Relaxed structures from a DFT study of Co substituting for Sc at the coincidence interface of Al3Sc(111) with two sheets of graphene

They can include metastable forms and reference structures, such as a clean host or a free molecule. Learned potentials proposed many of the starting structures, and made any amorphous part.

A periodic cell (Al54C64Sc18), relaxed in r2SCAN+rVV10 with the first 44 atoms held:
136
Lattice="8.6554 4.9972 0 -8.6554 4.9972 0 0 0 22.6063" pbc="T T T"
C -0.731 1.244 16.466
C 2.155 1.244 16.472
C -2.894 2.493 16.453
C -0.009 2.493 16.47
C 1.433 2.492 16.475
C 4.319 2.493 16.47
C -5.058 3.741 16.466
C -2.172 3.741 16.467
C -0.73 3.742 16.472
C 2.155 3.742 16.477
C 3.598 3.743 16.466
C 6.482 3.743 16.467
C -7.221 4.992 16.475
C -4.337 4.991 16.477
C -2.893 4.991 16.479
C -0.01 4.992 16.477
C 1.433 4.992 16.479
C 4.319 4.992 16.453
C 5.761 4.992 16.453
C 8.646 4.992 16.477
C -5.058 6.242 16.475
C -2.172 6.242 16.477
C -0.73 6.241 16.475
C 2.155 6.242 16.467
C 3.598 6.241 16.453
C 6.482 6.241 16.453
C -2.894 7.49 16.472
C -0.008 7.489 16.477
C 1.434 7.49 16.472
C 4.319 7.49 16.453
C -0.73 8.739 16.479
C 2.155 8.739 16.47
Al -2.2 2.061 20.087
Al 0.738 2.064 20.078
Al -6.503 4.604 20.078
Al -0.728 4.604 20.079
Al 5.04 4.607 20.087
Al -5.081 7.057 20.078
Al -2.149 7.057 20.079
Al 0.686 7.061 20.079
Al 3.625 7.058 20.087
Sc -3.615 4.575 20.22
Sc 2.155 4.575 20.22
Sc 7.925 4.575 20.22
Al -0.735 1.254 2.307
Sc 2.15 1.254 2.302
Al -5.062 3.754 2.308
Al -2.18 3.754 2.307
Al 0.708 3.754 2.308
Al 3.59 3.754 2.307
Al 6.478 3.753 2.308
Al -3.62 6.251 2.307
Sc -0.735 6.251 2.302
Al 2.15 6.251 2.307
Sc 5.036 6.251 2.302
Al 0.705 8.752 2.307
Al -2.18 2.091 4.667
Al 0.708 2.09 4.668
Al 3.59 2.091 4.667
Al -6.507 4.59 4.668
Sc -3.622 4.59 4.673
Al -0.737 4.59 4.668
Sc 2.148 4.59 4.673
Al 5.033 4.59 4.668
Sc 7.918 4.59 4.673
Al -2.177 7.087 4.668
Al 0.705 7.088 4.667
Al 3.594 7.087 4.668
Sc -0.739 2.929 7.002
Sc 5.032 2.928 7.002
Sc 2.146 7.926 7.001
Al 0.682 0.416 7.063
Al -3.624 2.957 7.062
Al 2.146 2.957 7.062
Al -5.046 5.415 7.063
Al -2.204 5.413 7.064
Al 0.724 5.414 7.064
Al 3.567 5.414 7.063
Al 6.494 5.415 7.064
Al -0.739 7.954 7.063
Sc 2.144 1.27 9.36
Sc -0.742 6.267 9.361
Sc 5.029 6.267 9.361
Al -0.742 1.239 9.496
Al -5.043 3.781 9.496
Al -2.209 3.782 9.504
Al 0.727 3.781 9.504
Al 3.559 3.781 9.495
Al 6.498 3.782 9.503
Al -3.626 6.238 9.505
Al 2.145 6.238 9.502
Al 0.676 8.78 9.5
C 0.106 0.132 13.131
C -2.056 1.382 13.117
C 0.827 1.381 13.119
C 2.27 1.382 13.112
C -4.222 2.632 13.117
C -1.335 2.631 13.124
C 0.106 2.632 13.125
C 2.993 2.632 13.119
C 4.435 2.631 13.126
C -6.385 3.88 13.13
C -3.499 3.881 13.125
C -2.057 3.88 13.128
C 0.828 3.88 13.131
C 2.27 3.881 13.129
C 5.156 3.88 13.125
C 6.598 3.88 13.133
C -5.663 5.129 13.12
C -4.221 5.13 13.127
C -1.336 5.13 13.136
C 0.107 5.13 13.14
C 2.991 5.13 13.128
C 4.434 5.129 13.117
C 7.32 5.129 13.129
C -3.5 6.379 13.129
C -2.057 6.379 13.138
C 0.828 6.379 13.143
C 2.27 6.379 13.134
C 5.156 6.379 13.108
C -1.335 7.628 13.141
C 0.107 7.628 13.145
C 2.991 7.628 13.128
C 0.828 8.877 13.137
Al 0.732 0.431 22.517
Al -3.618 2.888 22.519
Al 2.152 2.887 22.518
Al -5.081 5.427 22.517
Al -2.153 5.428 22.518
Al 0.689 5.427 22.518
Al 3.617 5.428 22.518
Al 6.46 5.427 22.518
Al -0.733 7.884 22.518
Sc -0.732 2.916 22.58
Sc 5.037 2.916 22.58
Sc 2.152 7.913 22.58
